Calculated properties

RbPO3 (space group P21/c, #14) by DFT-r2SCAN → bulk modulus 29 GPa, shear modulus 15 GPa, Young's modulus 38 GPa